DFT results

a-HfO2 on a-SiO2, interstitial H (charge +1; 1.7 Å into the amorphous SiO2 from the interface; nearest its centre are H at 0.0 Å, O at 1.0 Å and Si at 2.3 Å) in a stack by PBEsol on HSE06 geometries (remark: atoms' shifts narrowly missed their lab check; one small model of the interface) → initial-state O 1s binding energy shift due to the defect, for a single atom 2.8 Å from the defect centre 0.36 eV, initial-state Si 2p binding energy shift due to the defect, for a single atom 2.9 Å from the defect centre 0.47 eV, initial-state Si 2p binding energy shift due to the defect, for a single atom 3.0 Å from the defect centre 0.38 eV, initial-state O 1s binding energy shift due to the defect, for a single atom 3.1 Å from the defect centre 0.23 eV, initial-state O 1s core-electron binding energy shift (ΔCEBE) induced by the defect on one atom lying 3.2 Å from its centre, the lower in value of 2 classes at that radius 0.24 eV, defect-induced initial-state O 1s binding-energy shift for one atom 3.2 Å from the defect center (higher-valued of 2 site types at that distance) 0.45 eV